DFT results

At the PBEsol level, a zirconium-on-titanium substitution (Zr(Ti)) in TiTaSi2 [P-6m2] (x_Zr = 25%) shows a density of states within about 0.4 eV of the Fermi energy of 0.516 states/eV per atom.
According to rVV10, Zr substituting for Ti (site 2 of 2) in WTi3C4 [R-3m] (1 in 12) has a density of states within about 0.4 eV of the Fermi energy of 0.288 states/eV per atom.
According to r²SCAN, a neutral nickel self-interstitial (Ni(i)) in CoNi3Si8 [Pm-3m] (supercell of 24 atoms) has a density of states within about 0.4 eV of the Fermi energy of 0.192 states/eV per atom.
According to LDA, a neutral H interstitial in Ti2CN [Pmmn] (32-atom cell) has a density of states within about 0.4 eV of the Fermi energy of 0.301 states/eV per atom.
At the PBE level, an iodine-on-tellurium substitution (I(Te)) in Sn4S5Te2Se [Cm] (x_I = 16.7%) shows a density of states within about 0.4 eV of the Fermi energy of 0.177 states/eV per atom.
According to GFN1-xTB (tight binding), Si5C3 [Pm] has a density of states within about 0.4 eV of the Fermi energy of 0.121 states/eV per atom.
According to PBE, Ag5W3 [Im-3m] has a density of states within about 0.4 eV of the Fermi energy of 1.073 states/eV per atom.
At the PBEsol level, a neutral vacant carbon site (Va(C)) (site 3 of 3) in ZrTa4C5 [R-3m] (supercell of 40 atoms) shows a density of states within about 0.4 eV of the Fermi energy of 0.302 states/eV per atom.
At the AM05 level, a phosphorus-on-carbon substitution (P(C)) in Si2CGe [R3m] (1/7 substitution) shows a density of states within about 0.4 eV of the Fermi energy of 0.226 states/eV per atom.
According to PW91, a neutral vacant nitrogen site (Va(N)) in TiZrN2 [R-3m] (supercell of 28 atoms) has a density of states within about 0.4 eV of the Fermi energy of 0.408 states/eV per atom.
According to PBE, CsNa3 [P4/mmm] has a density of states within about 0.4 eV of the Fermi energy of 0.698 states/eV per atom.
According to optB88-vdW, TiMo3Al3 [R3] has a density of states within about 0.4 eV of the Fermi energy of 0.793 states/eV per atom.
At the PBEsol level, a rubidium-on-barium substitution (Rb(Ba)) in double perovskite Ba2MnMoO6 [Fm-3m] (x_Rb = 25%) shows a density of states within about 0.4 eV of the Fermi energy of 0.295 states/eV per atom, a spin polarization near EF of 7.21 %, a net spin magnetization integrated over the cell of 6.037 μB and a maximum spin magnetic moment on a single atom of 3.023 μB.
At the revTPSS level, AlBSb2 [R3m] shows a density of states within about 0.4 eV of the Fermi energy of 0.084 states/eV per atom.
According to r²SCAN, an indium substitutional (In(Tl)) in hcp Tl (-1% biaxial strain in the (0001) plane, 1/36 doping) has a density of states within about 0.4 eV of the Fermi energy of 0.436 states/eV per atom.
According to PBEsol, TaW5Nb2C6 [Pm] has a density of states within about 0.4 eV of the Fermi energy of 0.376 states/eV per atom and an energy relative to the composition-weighted average of Ta3NbC3 and W3NbC3 in their R3m forms of 5.622 meV per atom.
According to rSCAN, a neutral vacant aluminum site (Va(Al)) in C16 Al2Cu (supercell of 24 atoms) has a density of states within about 0.4 eV of the Fermi energy of 0.349 states/eV per atom.
At the r2SCAN+SOC level, orthorhombic W2C shows a density of states within about 0.4 eV of the Fermi energy of 0.449 states/eV per atom.
According to r2SCAN+rVV10, an aluminum-on-silicon substitution (Al(Si)) in LaRuSi [P4/nmm] (1/8 substitution) has a density of states within about 0.4 eV of the Fermi energy of 0.682 states/eV per atom.
According to PBE, a nanosheet of ZrSnSe4 has a density of states within about 0.4 eV of the Fermi energy of 0.216 states/eV per atom.
According to r²SCAN, a neutral vacant nickel site (Va(Ni)) (6-fold site) in Ni3S4 [Fd-3m] (supercell of 28 atoms) has a density of states within about 0.4 eV of the Fermi energy of 0.570 states/eV per atom.
According to r²SCAN, CaRuN2 [R3m] has a density of states within about 0.4 eV of the Fermi energy of 0.462 states/eV per atom.
According to PBE, a nanosheet of ScAlSTe2 has a density of states within about 0.4 eV of the Fermi energy of 0.209 states/eV per atom.
At the PBEsol level, neutral silicon on the nickel site (Si(Ni)) (site 3 of 3) in PdNi3Si4 [Pm] (supercell of 32 atoms) shows a density of states within about 0.4 eV of the Fermi energy of 0.326 states/eV per atom.